DFT results

PBEsol run on InAgCu2 (#164) finished: formation energy = 0.19 eV per atom